{"formula": "TiN(111) + 1 ML O (next-layer N sites) + 1/3 ML H (on O)", "case": "reaction O-H* + HfCl4 → O-HfCl3* + HCl, 0.93 nm² periodic slab model", "xc": "r2SCAN+rVV10", "remark": "this method missed its lab check on barriers; a higher saddle may lie on the way; includes a surface proton's move; other bonds change too", "activation barrier (from the adsorbed state) [eV]": 0.27}
{"formula": "clean (110) facet of W", "case": "reaction MoCl5 → MoCl4* + Cl* at a full inhibitor layer of butylphosphonic acid (bound by BuPO3H2 → PC4H10O3* + ½ H2; 5.4 per nm²), 1.48 nm² surface unit cell, gas-phase pressure of 10 Pa", "xc": "transition-state theory on rev-vdW-DF2//r2SCAN+rVV10", "remark": "not checked against measurements; a product has no bond to the surface, and might desorb; an unconfirmed saddle; each molecule is taken to wait as the bound ion; other bonds change too; with estimated vibrations", "log10 of the reverse rate constant in s⁻¹ (400 °C)": 7.6}
{"formula": "gaseous CH3CHF", "case": "name: 1-fluoroethyl radical", "xc": "binary-encounter-Bethe (BEB) theory on Hartree-Fock orbitals with an ωB97M-V threshold", "remark": "not checked against measurements", "total electron-impact ionization cross section at 10 eV [Å²]": 0.125, "total electron-impact ionization cross section at 12 eV [Å²]": 0.283, "total electron-impact ionization cross section at 15 eV [Å²]": 0.506, "total electron-impact ionization cross section at 20 eV [Å²]": 1.45, "total electron-impact ionization cross section at 30 eV [Å²]": 3.33, "total electron-impact ionization cross section at 50 eV [Å²]": 5.19}
{"formula": "mono-Cl-terminated Si(100)-(2×1) (one Cl bonded to each dimer atom)", "case": "etch step (*Ge)2SiCl2 + Cl(g) → (*Ge)SiCl3 + *Ge• (Cl• breaking the Si-Ge back bond, from the Si side; once the site has reacted with 1 Cl2; Ge in place of two of the site's Si neighbours), in-plane supercell area: 1.18 nm2", "xc": "HSE06-D3(BJ)//r2SCAN+rVV10 with a ωB97M-V cluster correction", "remark": "r2SCAN+rVV10 missed its lab check on barriers; includes the strain of a crowded layer; semilocal DFT tends to lower or remove radicals' barriers; the path was followed in a higher electronic state; the saddle may be that of another motion; without the halogen atom's spin-orbit coupling", "transition-state energy (relative to the separated reactants) [eV]": -0.19}
{"formula": "gas-phase reaction MoO2F2 + N2H4 → MoO2(NH2NH)F + HF", "xc": "PW6B95-D3(BJ)//ωB97X-D3(BJ)", "remark": "the same calculation in ωB97M-V missed its lab check on activation energies; the saddle lies below the separated products", "activation enthalpy at 298 K (from separated reactants, singlet path) [kJ/mol]": 7.4}
{"formula": "clean (0001) facet of Ru", "case": "reaction [C4H9N]H* + HfCp(NMe2)3 → [C4H9N]Hf(C5H5)(NMe2)2* + HNMe2 (HfCp(NMe2)3 = (cyclopentadienyl)tris(dimethylamido)hafnium) at a full inhibitor layer of butylamine (bound by BuNH2 → C4H10N* + ½ H2; 2.5 per nm²), 1.57 nm² periodic slab model", "xc": "r2SCAN+rVV10", "remark": "not checked against measurements; the separated products may be too high", "reaction energy (from the separated reactants to the separated products) [eV]": 0.35}
{"formula": "cubic BAs", "case": "Sb_B center, 1 × 10²⁰ neutral defects per cubic centimeter", "xc": "r2SCAN + T-matrix and Boltzmann transport", "remark": "this method missed its lab check; rough, as its electronic state depends on the k-points; rough, as an atom is too loosely held to be harmonic", "mean phonon-defect scattering rate (1.5 THz) [ns⁻¹]": 20, "mean phonon-defect scattering rate (2 THz) [ns⁻¹]": 150, "mean phonon-defect scattering rate (3 THz) [ns⁻¹]": 31, "mean phonon-defect scattering rate (4 THz) [ns⁻¹]": 76, "mean phonon-defect scattering rate (6 THz) [ns⁻¹]": 74, "mean phonon-defect scattering rate (8 THz) [ns⁻¹]": 83}
{"formula": "ZnO", "sg": "No. 186", "case": "wurtzite, (11-22)[11-2-3] shear, all other stress components relaxed", "xc": "r2SCAN meta-GGA", "shortest Zn-O distance (among the unstrained crystal's neighbours, at the highest stress) [Å]": 1.98, "longest Zn-O distance (among the unstrained crystal's neighbours, at the highest stress) [Å]": 2.00}
{"formula": "β-Si3N4", "case": "Bi_Si center, total magnetic moment 0 μB for q = -1 and 1 μB for q = -2", "xc": "HISS", "remark": "it has rearranged away from the named sites; such barriers missed their lab check, and real ones can be far lower", "classical capture barrier from the configuration-coordinate curves (electron capture at charge -1) [eV]": 0.00, "Marcus capture barrier (electron capture at charge -1) [eV]": 0.00}
{"formula": "amorphous La2O3 on amorphous SiO2", "case": "O atom (bonded to 4 La at 2.35 to 2.65 Å; 5.6 Å into the amorphous La2O3 from the interface) in a stack", "xc": "PBEsol ΔSCF on HSE06 geometries", "remark": "atoms' shifts narrowly missed their lab check; one small model of the interface", "core-level O 1s binding-energy shift (relative to the mean line inside the amorphous La2O3) [eV]": 0.01, "initial-state part of the O 1s shift (relative to the mean line inside the amorphous La2O3) [eV]": -0.04, "final-state (screening) part of the O 1s shift (relative to the mean line inside the amorphous La2O3) [eV]": 0.05}
{"formula": "gas-phase reaction Mo(O)HF2 → MoOF + HF", "xc": "CCSD(T)//PBE0-D3(BJ)", "remark": "not checked against measurements", "reaction enthalpy at 298 K [kJ/mol]": 218.1}
{"formula": "the aqueous equilibrium C3H3O4⁻ ⇌ C3H2O4²⁻ + H⁺", "case": "ligand, in any protonation state: malonate", "xc": "DLPNO-CCSD(T)/CBS//B3LYP-D4 plus ωB97M-V/SMD solvation with no outer waters and a literature proton hydration energy", "remark": "the same calculation in ωB97M-V/SMD missed its lab check; the method's mean absolute error on like measurements is 3.2 log units", "pKa at 25 °C": 13.3}